crystal & space group & system & method & remark & result \\
\hline
CdKNaS4Sn(100) & I-4, no. 82 & 7.0 Å slab & HSE06 & - & EA 3.50 eV \\
Al3Ga2O8(100) & C2/m, no. 12 & 13.5 Å slab & r²SCAN & - & mean NN distance 1.835 Å; vertical distance between the film's topmost and bottommost nuclei 11.59 Å; shortest interatomic distance 1.780 Å \\
CaRu2S5O & Cm & - & HSE06 & - & computed E_gap 0.00 eV \\
Pb2SeTe & I41/amd, no. 141 & neutral Se vacancy (V(Se)), relative to the pure elements, supercell of 32 atoms & vdW-DF3-opt2 & doubtful & energy of formation 2.43 eV \\